With LAK on r2SCAN geometries, we obtain for an O atom (bonded to 2 In and 2 Zn at 1.92 to 2.21 Å) in non-crystalline InGaZnO$_4$ formed by cooling at 270 kelvin per picosecond (defect-free quenched configuration #3) (remark: such values missed their lab check; a learned potential made the glass) a nuclear quadrupole coupling constant C_Q of ¹⁷O of 3.39 MHz.